Calculated properties

crystal & space group & theory & result \\
\hline
Sc2Mg2Tc & I4/mmm & r2SCAN & interband ε2 at 3 eV 14; interband ε2 at 5 eV 5.2 \\
intermetallic Mg2Co & #140 & r2SCAN & interband ε2 at 0.5 eV 81; interband ε2 at 0.75 eV 34; interband ε2 at 1 eV 20; interband ε2 at 1.25 eV 16; interband ε2 at 1.5 eV 14; interband ε2 at 2 eV 19 \\
Tb5Ge3B & #193 & r2SCAN & interband ε2 at 0.5 eV 33; interband ε2 at 0.75 eV 25; interband ε2 at 1 eV 25; interband ε2 at 1.25 eV 23; interband ε2 at 1.5 eV 19; interband ε2 at 2 eV 15 \\
intermetallic La2Ni2Ag & #127 & r2SCAN & interband ε2 at 3 eV 9.3; interband ε2 at 5 eV 5.7 \\
Ba3Ga2As4 (barium gallium arsenide) & #12 & r2SCAN+rVV10 & interband ε2 at 0.5 eV 1.5; interband ε2 at 0.75 eV 1.3; interband ε2 at 1 eV 2.4; interband ε2 at 1.25 eV 2.2; interband ε2 at 1.5 eV 3.4; interband ε2 at 2 eV 7.5 \\
V3W3B4 (vanadium tungsten boride) & #38 & r2SCAN & interband ε2 at 3 eV 16; interband ε2 at 5 eV 13 \\
full-Heusler Co2CrIn & - & r2SCAN & interband ε2 at 0.5 eV 39; interband ε2 at 0.75 eV 34; interband ε2 at 1 eV 30; interband ε2 at 1.25 eV 24; interband ε2 at 1.5 eV 24; interband ε2 at 2 eV 20 \\
intermetallic Y3Pd4 & #148 & r2SCAN & interband ε2 at 0.5 eV 71; interband ε2 at 0.75 eV 54; interband ε2 at 1 eV 44; interband ε2 at 1.25 eV 30; interband ε2 at 1.5 eV 20; interband ε2 at 2 eV 12 \\